Calculated properties

## Ba4N2HBr (R-3m), neutral H vacancy, pure-element reservoirs, 32-atom supercell
PET-OMat-S (machine-learned potential) results
defect formation energy: 0.8 eV